* Cd3HgTe2S2 (Cm): Stillinger-Weber (force field) polycrystalline transverse sound velocity 1.970 km s⁻¹, θ<sub>D</sub>^el 212.9 K
* HfMoCo<sub>4</sub> (F-43m, no. 216), neutral Co-on-Mo antisite, 24-atom supercell: PBEsol average nearest-neighbor outward relaxation at the defect site -0.014 Å, max. displacement of host atoms 0.118 Å